1. (001)-oriented polar orthorhombic ZrO2 (space group Pca2_1) between short-circuited (110)-oriented molybdenum electrodes, 8 cation planes thick, bcc Mo strained to fit the film, abrupt single-domain model, polarization counted from cubic fluorite, with 1/2 H added for each outermost cation at its top interface, polarized away from the top interface, planes counted from the interface that the polarization points away from: r2SCAN+rVV10 (remark: not checked against measurements) layer-averaged cation Bader charge (cation layer 7) 2.67 e, layer-averaged cation Bader charge (cation layer 8) 2.28 e